Simulation summary

Formula; Symmetry; Case; Method; Remark; Result
GaAs (110) surface, bare before adsorption, with 11.8 × 10¹⁴ Cl atoms/cm² adsorbed; -; 1.35 nm² surface cell; r²SCAN+rVV10; "a rebuilt layer, which a real surface needn't reach; this method missed its lab check on level shifts"; shift of the vacuum level from the unmodified surface (against the potential deep in the slab) 1.28 eV
gas-phase dissociation 1,3,5-C6H3F3⁺ → C6H2F3 (SMILES Fc1[c]c(F)cc(F)c1) + H⁺; -; parent molecule: 1,3,5-trifluorobenzene; ωB97M-V//ωB97X-D3(BJ); not checked against measurements; dissociation energy at 0 K 9.12 eV
CHCO* → CH* + CO* on Rh(211); -; -; harmonic transition-state theory on RPBE//rev-vdW-DF2; -; "log10 of the forward rate constant in s⁻¹ (200 °C) 10.8; log10 of the forward rate constant in s⁻¹ (300 °C) 11.3; log10 of the forward rate constant in s⁻¹ (400 °C) 11.7; log10 of the backward rate constant in s⁻¹ (300 °C, per site at unit coverages) 0.7"
AlNi; Pm-3m; lithium diffusion by exchange with a vacancy, replacing aluminum, with an aluminum-site vacancy as its partner; r2SCAN; -; "Bader charge of Li (in the lowest state) 0.84 e; magnetic moment of Li (in the lowest state) 0.0 μB; relaxation volume (in the lowest state) -7.5 Å³; shortest Li-Ni distance (in the lowest state) 2.51 Å; shortest Li-Al distance (in the lowest state) 2.76 Å"
Mg-substituted wurtzite ZnO (66.7% cation-site substitution); -; (0001) epitaxial film, +2% biaxial strain, alloy modeled by one Mg₃₂Zn₁₆O₄₈ SQS; PBEsol; the same calculation in r2SCAN+rVV10 missed its lab check; "optical permittivity perpendicular to c 3.50; optical permittivity along c 3.61"
isolated neutral Be–S atom pair; -; lowest state found, E(AB) − E(A) − E(B); scalar-relativistic PBE0; not checked against measurements; "interaction energy (0.3 Å apart) 730.6 eV; interaction energy (0.35 Å apart) 515.5 eV; interaction energy (0.4 Å apart) 369.6 eV; interaction energy (0.45 Å apart) 269.6 eV; interaction energy (0.5 Å apart) 200.3 eV; interaction energy (0.6 Å apart) 117.2 eV"
gas-phase reaction BMe2Et → BMe2 + Et; -; -; PBE0-D3(BJ); -; "B-C distance to the leaving ligand in the reactant 1.571 Å; total Wiberg-Mayer bond order to the leaving ligand 1.01; relaxed force constant of the bond that breaks 361 N/m; Bader charge on the leaving ligand in the reactant -0.66 e; electronic dissociation energy to unrelaxed fragments 468 kJ/mol"
Ga₂O₃ in the amorphous phase; -; "O atom (bonded to 3 Ga; 2.96 Å from the defect) (the higher in coupling of 2 such) at an O vacancy (charge 0; the missing O was bonded to 3 Ga; nearest metals Ga at 1.2 Å, Ga at 1.9 Å, Ga at 2.5 Å, Ga at 3.3 Å and Ga at 3.4 Å)"; LAK on r²SCAN geometries; "such values missed their lab check; a learned potential made the glass; includes a lasting rearrangement of the glass"; quadrupole coupling C_Q of ¹⁷O 5.05 MHz
gaseous WO2⁺; -; doublet, cation of: tungsten dioxide; ωB97X-D3(BJ); -; "W-O distance (center to ligand) 1.659 Å; O-W-O angle 103 degrees"
the gas-phase dissociative electron attachment e⁻ + SiCl3Br → SiCl3 + Br⁻; -; -; B2GP-PLYP-D3(BJ)//ωB97X-D3(BJ); not checked against measurements; thermochemical threshold energy at 0 K 0.63 eV
gaseous HfMe(NMe2)2⁻; -; singlet, anion of: bis(dimethylamido)(methyl)hafnium; ωB97X-D3(BJ); -; zero-point energy 5.294 eV
Ru(CO)5 adsorbed on Ru/Si-terminated CsCl-type RuSi(110); -; -; detailed balance with unit sticking on r²SCAN+rVV10//rev-vdW-DF2; the same calculation in rev-vdW-DF2 missed its lab check on binding energies; "log10 of the desorption rate constant in s⁻¹ (200 °C) -4.7; log10 of the desorption rate constant in s⁻¹ (300 °C) -0.8; log10 of the desorption rate constant in s⁻¹ (400 °C) 2.0"
m-ZrO₂(-111) surface hydroxylated with 4.5 bridge-bonded OH per nm²; -; reaction O-H* + SiH(NMe2)3 → O-SiH(NMe2)2* + HNMe2 (first ligand exchange), 1.33 nm² surface cell; ωB97M-V//r²SCAN+rVV10; "r2SCAN+rVV10 missed its lab check on barriers; a more strongly bound state lies off this path"; activation barrier (from the adsorbed state) 0.52 eV
clean AlN(10-10); -; "surface Al atom (bonded to 3 N, and to C of the adsorbate; level with the adsorbate-free surface's top heavy atom; one of 2 alike) beside intact adsorbed RuCp2, θ = 1.08 nm⁻²"; r²SCAN ΔSCF on r²SCAN+rVV10 geometries; "its lab check passed, but had no case like this; partly dissociated, with a bond stretched by over 18%"; "core-level Al 2p3/2 binding-energy shift (relative to the substrate's own line) 0.39 eV; initial-state part of the Al 2p3/2 shift (relative to the substrate's own line) 0.49 eV; final-state (screening) part of the Al 2p3/2 shift (relative to the substrate's own line) -0.10 eV"
diamond cubic Si; Fd-3m; interstitial Nb, charge +2, spin 3/2, about Td symmetry, nucleus: Si with 4 Si at 2.35 to 2.36 Å, 4.54 Å from the atom with the most spin, mean of 12 alike; HSE06; "sensitive to the k-mesh; the isotropic part lacks core polarization"; "isotropic ²⁹Si hyperfine coupling a -1.02 MHz; axial ²⁹Si hyperfine coupling b (A∥ = a + 2b) 0.12 MHz"
methylated amorphous SiO₂ with 2.8 × 10¹⁴ Si-CH₃/cm² and 1.4 × 10¹⁴ OH/cm² (SiOCH model); -; reaction O-H* + SiH3(NSi2H6) → O-SiH3* + disilazane, 1.45 nm² slab cell, gas phase at 10 Pa; transition-state theory on r²SCAN+rVV10; "this method missed its lab check on sticking probabilities; one patch of a glass that a learned potential made; the slab may have a lower form"; "Arrhenius activation energy of the reaction from the adsorbed state (250 °C) 0.91 eV; log10 of the prefactor of the reaction from the adsorbed state in s⁻¹ (250 °C) 11.3; log10 of the rate constant of the reaction from the adsorbed state in s⁻¹ (250 °C) 2.5; log10 of the reverse rate constant in s⁻¹ (250 °C) -1.6; log10 of the reaction probability per collision (250 °C) -10.2"
interstitial H in a-InGaZnO₄ at a reduced density of 4.75 g/cm³; -; 168-atom model no. 4; HSE06 + transition-state theory with r²SCAN prefactors; "a learned potential made the glass; the activation energy is too high, to judge by measurements"; "log10 of the defect's diffusivity in cm²/s (at 100 °C, Fermi level at the conduction band minimum, with trapping at charge -1) -19.9; log10 of the defect's diffusivity in cm²/s (at 200 °C, Fermi level at the conduction band minimum, with trapping at charge -1) -15.9; log10 of the defect's diffusivity in cm²/s (at 300 °C, Fermi level at the conduction band minimum, with trapping at charge -1) -13.4; log10 of the defect's diffusivity in cm²/s (at 400 °C, Fermi level at the conduction band minimum, with trapping at charge -1) -11.7"
CH₃CH₂O* dissociation to CH₃CHO* + H* at the (0001) surface of cobalt; -; -; harmonic transition-state theory on optB88-vdW//rev-vdW-DF2; the same calculation in rev-vdW-DF2 missed its lab check on barriers; "log10 of the forward rate constant in s⁻¹ (200 °C) 4.3; log10 of the forward rate constant in s⁻¹ (300 °C) 5.8; log10 of the forward rate constant in s⁻¹ (400 °C) 6.9; log10 of the backward rate constant in s⁻¹ (300 °C, per site at unit coverages) 8.3"
isolated neutral F–Mg atom pair; -; head-on impact, CM-frame energies, lowest electronic state obtained; scalar-relativistic CCSD(T); not checked against measurements; "distance of closest approach (at 1000 eV) 0.3153 Å; distance of closest approach (at 3000 eV) 0.1839 Å"
gas-phase abstraction Ir(EtCp)(chd) + H → Ir(cyclo[C(CH2CH2)CHCHCHCH])(chd) + H2; -; chd: 1,3-cyclohexadiene; ωB97M-V//ωB97X-D3(BJ); -; "Eckart tunneling factor at the highest transition state (100 °C) 3.6; Eckart tunneling factor at the highest transition state (200 °C) 2.2; Eckart tunneling factor at the highest transition state (300 °C) 1.7; Eckart tunneling factor at the highest transition state (400 °C) 1.5"
substitutional As on the Sn site in freestanding 1T-SnS₂ monolayer; -; -; rev-vdW-DF2; such values missed their lab check; "transition level above valence band (+2/+1) -0.88 eV; transition level below conduction band (+2/+1) 2.36 eV; transition level relative to the vacuum level (+2/+1) -7.83 eV; transition level above valence band (+1/0) 0.25 eV; transition level below conduction band (+1/0) 1.23 eV; transition level relative to the vacuum level (+1/0) -6.69 eV"
H2O adsorbed on β-Si3N4(10-10) with 4.5 NH2 and 4.5 NH per nm²; -; coverage 0.76 per nm², intact; r²SCAN+rVV10; -; "net Bader charge on the adsorbate -0.04 e; vacuum level shift on adsorption 0.15 eV"
In₂O₃ in the amorphous phase; -; "O atom (bonded to 4 In; 2.91 Å from the defect) at an O vacancy (charge 0; the missing O was bonded to 3 In; nearest metals In at 1.5 Å, In at 2.0 Å, In at 2.3 Å, In at 3.4 Å and In at 3.6 Å)"; r2SCAN; "such values missed their lab check; a learned potential made the glass; it may ionize in a larger cell"; "quadrupole coupling C_Q of ¹⁷O 4.45 MHz; field-gradient asymmetry η 0.76"
2H-MoS2; P63/mmc; O on S's site next to Ta on Mo's site, 2H polytype, at the measured lattice, charge -1, Cs symmetry, local vibrational mode: the 2nd highest of 3; HSE06; may lie within the host's longitudinal optical band; harmonic wavenumber 502 cm-1